| Compound | Symmetry | System | Theory | d_max from V to its first coordination shell [Å] | Relative change in the (100) interplanar spacing [%] |
|---|---|---|---|---|---|
| NbVO4 | Cmmm, no. 65 | biaxial ε∥ = -2%, (100) plane | PBE | 1.980 | 0.701 |